DFT results

tungsten rhenium molybdenum selenide (W₂ReMoSe₈) (P6̄m2), m/n superlattice, m = 2, n = 2
functional: PBE
density of states within about 0.4 eV of the Fermi level: 0.257 states/eV per atom
spin polarisation near the Fermi level: 13.23 %
largest spin moment on one atom: 0.298 μB

Hf₂CN (R3̄m)
functional: LDA
density of states within about 0.4 eV of the Fermi level: 0.241 states/eV per atom

SnS2, sheet, two layers, parallel, S over S
functional: HSE06@PBE
electron affinity: 5.02 eV

FePtNi2 (Pmm2)
functional: PBEsol
net magnetic moment: 1.17 μB per atom

Bi2Te3, sheet, two layers, turned 180°, Te over Bi
functional: r2SCAN+D3(BJ)
remark: doubtful
electron affinity: 4.28 eV

InAl3As4 (Amm2)
functional: r2SCAN
remark: doubtful
mean electron effective mass: 0.31 electron masses

yttrium scandium oxide (YScO₃) (P3̄m1), m/n superlattice, m = 2, n = 2
functional: PBEsol
mean electron effective mass: 1.03 electron masses

ZnGeAsP (P4̄), m/n superlattice, m = 2, n = 2
functional: PBEsol
hole mass (harmonic mean over directions): 0.125 m_e